DFT results

We ran GGA-PBEsol on SnPtBa (space group #187) and found that its ρλ figure of merit for c-axis transport is 13.04 10⁻¹⁶ Ω m².
We ran GGA-PBEsol on Pd6GeSi2 (space group #189) (uniaxially strained by +0.5% along [11-20]) and found that its theoretical bandgap energy is 0.0 eV.
We ran PET-MAD-S 1.6 (machine-learned potential) on MoNbW2Ge2Si6 (space group #6) (+1% (001) biaxial strain) and found that its energy difference ΔE with respect to the unstrained lattice is 3.241 meV atom⁻¹ and its average in-plane normal stress (+ tensile, − compressive) is 3.659 GPa.
We ran PBE+D3(BJ) on hexagonal lanthanum oxide (space group #164) and found that its E_form is -3.5 eV per atom. Experiment gives it a formation enthalpy of -1790 kJ/mol, or -3.72 eV/atom (A-type hexagonal, 298 K).